{"formula": "V2NbMoTe8", "sg": "Pmm2", "case": "substitutional Hf on the vanadium site (site 1 of 2), 1 in 4", "xc": "HSE06", "net spin magnetization integrated over the cell [Bohr magnetons]": 5.72, "largest local magnetic moment (spin contribution) [Bohr magnetons]": 1.778}
{"formula": "Sn2TiO4", "sg": "P4_2/mbc", "case": "substitutional Pd on the Sn site, 1 in 8", "xc": "r²SCAN", "net spin magnetization integrated over the cell [Bohr magnetons]": 0.001, "largest local magnetic moment (spin contribution) [Bohr magnetons]": 0.000}
{"formula": "Ga2AlPSb2", "sg": "I-4m2", "case": "neutral Ga-on-Sb antisite, 30-atom cell", "xc": "r²SCAN+D3(BJ)-ATM", "net spin magnetization integrated over the cell [Bohr magnetons]": 0.075, "largest local magnetic moment (spin contribution) [Bohr magnetons]": 0.011}
{"formula": "In4Al2NP5", "sg": "Pm", "case": "Si substituting for P (site 4 of 5), 1 in 10", "xc": "r²SCAN+D3(BJ)-ATM", "remark": "doubtful: the moment doesn't fit the electron count, so bands are partly filled on this k-mesh", "net spin magnetization integrated over the cell [Bohr magnetons]": 0.631, "largest local magnetic moment (spin contribution) [Bohr magnetons]": 0.153}
{"formula": "Ba2MnS3", "sg": "Pnma", "case": "neutral H interstitial, 48-atom cell", "xc": "r²SCAN+rVV10", "remark": "not the ground state", "net spin magnetization integrated over the cell [Bohr magnetons]": 39, "largest local magnetic moment (spin contribution) [Bohr magnetons]": 4.275}
{"formula": "MgMnTeO6", "sg": "P312", "case": "neutral O-site vacancy, 27-atom cell", "xc": "r²SCAN", "remark": "not the ground state", "net spin magnetization integrated over the cell [Bohr magnetons]": 9, "largest local magnetic moment (spin contribution) [Bohr magnetons]": 2.804}
{"formula": "magnesium orthosilicate (Mg2SiO4)", "sg": "P-3m1", "case": "substitutional Ir on the Mg site (site 1 of 2), 1 in 12", "xc": "PBEsol", "net spin magnetization integrated over the cell [Bohr magnetons]": 0.999, "largest local magnetic moment (spin contribution) [Bohr magnetons]": 0.781}
{"formula": "chromium triiodide (CrI3)", "case": "substitutional Mn on the Cr site in a sheet, 1 in 8", "xc": "mBEEF", "net spin magnetization integrated over the cell [Bohr magnetons]": 25, "largest local magnetic moment (spin contribution) [Bohr magnetons]": 4.153}
{"formula": "ordered CdS0.6Te0.4", "sg": "Cm", "case": "substitutional As on the S site (site 2 of 3), 1 in 9", "xc": "HSE06", "remark": "doubtful: the k-mesh, or the interpolation on it, may be too coarse", "net spin magnetization integrated over the cell [Bohr magnetons]": 0.000}
{"formula": "geikielite (MgTiO3)", "sg": "R-3", "case": "Mn substituting for Mg, 1 in 8", "xc": "rMS-RPBEl", "net spin magnetization integrated over the cell [Bohr magnetons]": 5, "largest local magnetic moment (spin contribution) [Bohr magnetons]": 4.412}
{"formula": "FrCu3S2", "sg": "P-3m1", "case": "neutral Li interstitial, 36-atom cell", "xc": "r²SCAN+D3(BJ)-ATM", "remark": "doubtful", "net spin magnetization integrated over the cell [Bohr magnetons]": 0.399, "largest local magnetic moment (spin contribution) [Bohr magnetons]": 0.006}
{"formula": "CrAsSe", "sg": "P2_13", "case": "neutral H interstitial, 24-atom cell", "xc": "r²SCAN+rVV10", "net spin magnetization integrated over the cell [Bohr magnetons]": 23}
{"formula": "Ga2AlN3", "sg": "Cc", "case": "substitutional Mn on the Al site, 1 in 6", "xc": "r²SCAN", "net spin magnetization integrated over the cell [Bohr magnetons]": 4, "largest local magnetic moment (spin contribution) [Bohr magnetons]": 3.365}
{"formula": "HfTi2VO8", "sg": "Cm", "case": "neutral O-site vacancy (site 3 of 8), 36-atom cell", "xc": "SOGGA11", "net spin magnetization integrated over the cell [Bohr magnetons]": 5, "largest local magnetic moment (spin contribution) [Bohr magnetons]": 1.526}
{"formula": "Hg2Zn5S6Te", "sg": "R3m", "case": "Bi substituting for S (site 2 of 6), 1 in 18", "xc": "optB88-vdW", "remark": "doubtful", "net spin magnetization integrated over the cell [Bohr magnetons]": 0.432, "largest local magnetic moment (spin contribution) [Bohr magnetons]": 0.179}
{"formula": "GaPOS3", "sg": "P1", "case": "Cl substituting for O, 16.7% Cl", "xc": "r²SCAN", "net spin magnetization integrated over the cell [Bohr magnetons]": 1, "largest local magnetic moment (spin contribution) [Bohr magnetons]": 0.256}
{"formula": "wurtz-stannite Ag2CdSiS4", "case": "substitutional vanadium on the Cd site, 1 in 4", "xc": "PBEsol", "net spin magnetization integrated over the cell [Bohr magnetons]": 3, "largest local magnetic moment (spin contribution) [Bohr magnetons]": 2.280}
{"formula": "LiFeO3", "sg": "R-3", "case": "neutral H interstitial, 40-atom cell", "xc": "LAK", "net spin magnetization integrated over the cell [Bohr magnetons]": 1, "largest local magnetic moment (spin contribution) [Bohr magnetons]": 2.674}
{"formula": "Re2SeTe3", "sg": "P-1", "case": "neutral Re interstitial, 36-atom cell", "xc": "rVV10", "remark": "doubtful: the moment doesn't fit the electron count, so bands are partly filled on this k-mesh", "net spin magnetization integrated over the cell [Bohr magnetons]": 0.833, "largest local magnetic moment (spin contribution) [Bohr magnetons]": 0.296}
{"formula": "ScTl2InBr6", "sg": "R3", "case": "S substituting for Br (site 2 of 2), 1 in 18", "xc": "PBEsol", "net spin magnetization integrated over the cell [Bohr magnetons]": 1, "largest local magnetic moment (spin contribution) [Bohr magnetons]": 0.225}
{"formula": "Mg2HgZnS4", "sg": "I-42m", "case": "substitutional Au on the Zn site, 1 in 5", "xc": "PBEsol", "net spin magnetization integrated over the cell [Bohr magnetons]": 1, "largest local magnetic moment (spin contribution) [Bohr magnetons]": 0.240}
{"formula": "Zn6Se5Te", "sg": "P3m1", "case": "substitutional Cl on the Se site (site 1 of 5), 20% Cl", "xc": "LDA", "remark": "doubtful", "net spin magnetization integrated over the cell [Bohr magnetons]": 0.234, "largest local magnetic moment (spin contribution) [Bohr magnetons]": 0.066}
{"formula": "HfCl2Br2", "sg": "P2/c", "case": "substitutional La on the Hf site, 1 in 6", "xc": "optB88-vdW", "net spin magnetization integrated over the cell [Bohr magnetons]": 1, "largest local magnetic moment (spin contribution) [Bohr magnetons]": 0.432}
{"formula": "scandium aluminate perovskite", "sg": "Pnma", "case": "substitutional Ru on the Al site, 1 in 8", "xc": "PBEsol", "net spin magnetization integrated over the cell [Bohr magnetons]": 1, "largest local magnetic moment (spin contribution) [Bohr magnetons]": 0.616}